Calculated properties

Compound	System	Theory	Remark	Result
a-In-Zn-O (cation ratio In:Zn = 1:2)	In atom (bonded to 5 O; 3.98 Å from the defect) at an O vacancy holding one H (charge +1; as H on metal; the missing O was bonded to 2 In and 2 Zn; nearest metals Zn at 1.9 Å, In at 2.0 Å, Zn at 2.3 Å, In at 2.4 Å and Zn at 3.3 Å)	LAK on r2SCAN geometries	such values missed their lab check, which had only other elements; a learned potential made the glass	QCC C_Q for In-115 248 MHz
a-In-Ga-O (cation ratio In:Ga = 2:1)	In atom (with a share of the trapped electrons; neighbours O at 2.22, 2.26, 2.28 and 2.49 Å; nearest metal Ga at 2.80 Å; 2.67 Å from the defect) at interstitial H (charge -1; as a hydroxyl; nearest metals Ga at 2.5 Å, In at 2.7 Å, In at 2.8 Å, In at 3.0 Å and In at 3.1 Å)	HSE06 on r2SCAN geometries	such values missed their lab check, which had only other elements; a learned potential made the glass; it may ionize in a larger cell; metals trap two of the electrons, and in HSE06 such forms are almost never as stable as charge +1; includes a lasting rearrangement of the glass	QCC C_Q for In-115 393 MHz; asymmetry parameter η of the electric field gradient tensor 0.65
a-In<sub>2</sub>O<sub>3</sub>	In atom (bonded to 6 O; 3.62 Å from the defect) at two interstitial H from a split H2 (charge 0; as one H on metal and a hydroxyl; the metals nearest to either H are In at 1.9 Å, In at 2.1 Å, In at 2.6 Å, In at 2.6 Å and In at 3.1 Å)	LAK on r2SCAN geometries	such values missed their lab check, which had only other elements; a learned potential made the glass; includes a lasting rearrangement of the glass	QCC C_Q for In-115 -109 MHz
a-In-Zn-O (cation ratio In:Zn = 2:1)	In atom (bonded to 6 O; 3.76 Å from the defect) at an O vacancy holding one H (charge +1; as H on metal; the missing O was bonded to 3 In; nearest metals In at 2.1 Å, In at 2.2 Å, In at 2.5 Å, Zn at 3.1 Å and Zn at 3.1 Å)	r²SCAN	such values missed their lab check, which had only other elements; a learned potential made the glass	QCC C_Q for In-115 203 MHz; asymmetry parameter η of the electric field gradient tensor 0.20
amorphous In-Ga-Zn-O (In:Ga:Zn = 4:1:1)	In atom (bonded to 6 O; 3.68 Å from the defect) at an O vacancy (charge +2; the missing O was bonded to 4 In; nearest metals In at 2.2 Å, In at 2.4 Å, In at 2.5 Å, In at 2.7 Å and In at 3.6 Å)	LAK on r2SCAN geometries	such values missed their lab check, which had only other elements; a learned potential made the glass	QCC C_Q for In-115 -88 MHz
a-In-Ga-O (cation ratio In:Ga = 3:1)	In atom (bonded to 4 O and 1 H; to 4 O without the defect; 2.08 Å from the defect) at interstitial H (charge -1; as H on metal; nearest metals In at 2.0 Å, In at 2.1 Å, In at 2.1 Å, In at 2.4 Å and In at 4.0 Å)	LAK on r2SCAN geometries	such values missed their lab check, which had only other elements; a learned potential made the glass; usually not the lowest form at this charge	QCC C_Q for In-115 169 MHz
a-In-Zn-O (cation ratio In:Zn = 5:1)	In atom (neighbours O at 2.15, 2.17, 2.19, 2.26 and 2.42 Å; H at 1.86 Å; nearest metal In at 3.28 Å; 1.86 Å from the defect) at interstitial H (charge -1; as H on metal; nearest metals In at 1.9 Å, In at 2.0 Å, Zn at 2.7 Å, In at 2.9 Å and In at 3.5 Å)	r²SCAN	such values missed their lab check, which had only other elements; a learned potential made the glass; usually not the lowest form at this charge; includes a lasting rearrangement of the glass	QCC C_Q for In-115 234 MHz; asymmetry parameter η of the electric field gradient tensor 0.53
amorphous In-Ga-Zn-O (In:Ga:Zn = 1:3:2)	In atom (neighbours O at 2.07, 2.14, 2.14 and 2.21 Å; H at 1.84 Å; nearest metal Ga at 2.98 Å; 1.84 Å from the defect) at interstitial H (charge -1; as H on metal; nearest metals In at 1.8 Å, In at 2.3 Å, Ga at 2.4 Å, Ga at 2.7 Å and Ga at 3.1 Å)	LAK on r2SCAN geometries	such values missed their lab check, which had only other elements; a learned potential made the glass; usually not the lowest form at this charge; includes a lasting rearrangement of the glass	QCC C_Q for In-115 181 MHz; asymmetry parameter η of the electric field gradient tensor 0.70
a-In-Ga-O (cation ratio In:Ga = 1:1)	In atom (bonded to 6 O; 3.00 Å from the defect) at interstitial H (charge +1; as a hydroxyl; nearest metals In at 2.6 Å, In at 2.6 Å, In at 3.0 Å, In at 3.4 Å and In at 3.4 Å)	LAK on r2SCAN geometries	such values missed their lab check, which had only other elements; a learned potential made the glass	QCC C_Q for In-115 229 MHz
amorphous In-Ga-Zn-O (In:Ga:Zn = 10:1:1)	In atom (bonded to 5 O at 2.05 to 2.22 Å), quenched sample no. 5, free of defects	LAK on r2SCAN geometries	such values missed their lab check, which had only other elements; a learned potential made the glass	QCC C_Q for In-115 136 MHz
amorphous In-Ga-Zn-O (In:Ga:Zn = 3:2:1)	In atom (bonded to 5 O; 3.72 Å from the defect) at an O vacancy (charge 0; the missing O was bonded to 1 In and 2 Ga; nearest metals Ga at 1.5 Å, In at 1.9 Å, Ga at 2.2 Å, Ga at 3.4 Å and Ga at 3.5 Å)	r²SCAN	such values missed their lab check, which had only other elements; a learned potential made the glass	QCC C_Q for In-115 239 MHz; asymmetry parameter η of the electric field gradient tensor 0.28
amorphous In-Ga-Zn-O (In:Ga:Zn = 2:3:1)	In atom (bonded to 5 O and 1 H; to 6 O without the defect; 2.06 Å from the defect) at interstitial H (charge -1; as H on metal; nearest metals In at 1.8 Å, In at 2.1 Å, Ga at 2.7 Å, Ga at 2.8 Å and In at 3.2 Å)	HSE06 on r2SCAN geometries	such values missed their lab check, which had only other elements; a learned potential made the glass; the structure isn't a minimum in HSE06; usually not the lowest form at this charge; includes a lasting rearrangement of the glass	QCC C_Q for In-115 200 MHz